First-principles data

## Sr, (311) film, about 8 Å thick
PBE results
work function: 2.48 eV